Computed values

AtCoO₆Ra (space group P312, No. 149), neutral At interstitial, 27-atom supercell, elemental reference states / DFT-r2SCAN / formation energy 3.7 eV
Fe₃Ni₅Pd₃Pt (space group Pm, No. 6), neutral Ni on the Pd site (next to 4 Fe, 3 Ni, 3 Pd and 2 Pt), 24-atom supercell, elemental reference states / r2SCAN+rVV10 (remark: doubtful: it includes the strain energy of another functional's geometry) / formation energy 0.1 eV
Ge₄NiPd₃ (space group Pm, No. 6), neutral Pd vacancy (site 3 of 3), 32-atom supercell, elemental reference states / DFT-r2SCAN / formation energy 1.9 eV
InLa₂Zn₂ (space group P4/mbm, No. 127), neutral In vacancy, 30-atom supercell, elemental reference states / r2SCAN+D3(BJ)+SOC (remark: doubtful: it includes the strain energy of another functional's geometry) / formation energy 2.6 eV
NO₃Zr₈ (space group C2/m, No. 12), neutral Zr vacancy (site 2 of 3), 36-atom supercell, elemental reference states / DFT-r2SCAN / formation energy 3.0 eV
Ba₂O₈SrV₂ (space group R3̄m, No. 166), neutral Sr on the Ba site, 26-atom supercell, elemental reference states / DFT-r2SCAN / formation energy 0.2 eV
Sn5Ge4Si (space group Cm), neutral Si-on-Sn antisite (site 4 of 5), 30-atom cell, from the pure elements / DFT-PBEsol / formation energy 0.3 eV
tetragonal GeP, neutral P on the Ge site, 32-atom cell, P-rich growth conditions / DFT (LDA) (remark: doubtful: it includes the strain energy of another functional's geometry) / formation energy 0.2 eV